DFT results

NaFe2Sb2 in I4/mmm by PET-OMat-S (machine-learned potential) => bulk modulus 32 GPa
BiAg2Pd3 in Cmmm, #65 by HSE06 => calculated band gap 0.0 eV
AlCoRhMn in P-42m, #111 by HSE06 => calculated band gap 0.0 eV
LaGeO2Br in I4mm by PBEsol => lowest optical phonon at the zone centre (negative if imaginary) -137.5 cm⁻¹
MgGe2 in R-3m by LDA => formation energy -0.1 eV per atom
Pd2FeMn3 in P4/mmm, #123 by r2SCAN => density of states within about 0.2 eV of the Fermi level 0.502 states/eV per atom, spin polarisation near the Fermi level -46.37 %, largest spin moment on one atom 4.052 μB
InCu6O8 in Fm-3m, #225 by WC (remark: doubtful: it includes the strain energy of another functional's geometry) => formation energy -0.7 eV per atom
Al5InP3Sb3 in P3m1, #156 by LDA => density of states within about 0.4 eV of the Fermi level 0.078 states/eV per atom
Ni3PdCo3Fe7 in P4mm, #99 by r2SCAN (remark: doubtful: it relaxed to a cell whose proportions differ from the given one's by over 8%) => bulk modulus 191 GPa
SnCrSrPbO6 in F-43m, #216 by PBEsol => magnetic moment 0.2 μB per atom
V2Pb in I4/mmm, on the lattice of V2Sn by PBEsol => density of states within about 0.2 eV of the Fermi level 0.662 states/eV per atom, mean Fermi velocity 2.990 10⁵ m/s
Cr2Mn in C2/m, +1.5% biaxial strain in the (010) plane by MEAM (force field) => energy relative to the unstrained cell 4.189 meV/atom, mean in-plane stress, positive in tension 3.502 GPa